Computed values

Na3Cl2I (P-3m1) by PBEsol0 -> calculated widest gap near the Fermi level 4.617 eV, calculated gap between filled and empty levels 4.617 eV
trigonal Ge5 Si1 (P3m1, #156) by HSE06 -> calculated widest gap near the Fermi level 0.603 eV, calculated gap between filled and empty levels 0.603 eV
Li2ZrF6 (P-31m), neutral Cu interstitial, 27-atom cell by PBE -> calculated widest gap near the Fermi level 1.764 eV, calculated gap between filled and empty levels 0.236 eV
CaF2 (Fm-3m), S substituting for F, 1 in 32 by r²SCAN0+D4 -> calculated widest gap near the Fermi level 6.200 eV, calculated gap between filled and empty levels 0.000 eV, net spin moment of the cell 1 μB, largest spin moment on one atom 0.649 μB; vs expt.: undoped CaF2 (Fm-3m): band gap 12.6 eV